Computed values

According to PBEsol, MgSc2Zr (P4mm) has an elastic constant C13 of 49.63 GPa, an elastic constant C33 of 82.60 GPa, an elastic constant C44 of 52.16 GPa, a Drude plasma energy (mean over directions) of 2.822 eV, a Drude plasma energy (in the basal plane) of 3.162 eV and a Drude plasma energy (along c) of 1.975 eV.
According to PBEsol, PbAg2S2 (P-3m1) has a bulk modulus of 71 GPa.
At the PBEsol level, TiNbCN (P21/m) shows an elastic Debye temperature of 811.0 K.
According to r²SCAN, Nb5Mo (Cmmm) has a density of states within about 0.2 eV of the Fermi level of 1.216 states/eV per atom.
At the r2SCAN+D3(BJ)+SOC level, NbPt2 (Immm) ([100]–[001] shear strain: +1.5%) shows a calculated band gap of 0.00 eV.
At the HSE06 level, Cd2OS (I-42d) shows a formation energy of -0.87 eV per atom.
According to PBEsol, ZrTiNSe (P-6m2) (remark: without LO-TO splitting) has a highest zone-center phonon frequency of 539 cm⁻¹.
At the r²SCAN level, RhCu3 (Pmmm) (keeping the AuCu3 lattice) shows a calculated band gap of 0.00 eV.